DFT results

We ran DFT (r2SCAN) on the (001) surface of NiZnAs in P4/nmm (11.0 Å film) and found that its DOS within ~0.2 eV of EF is 0.587 states/eV per atom.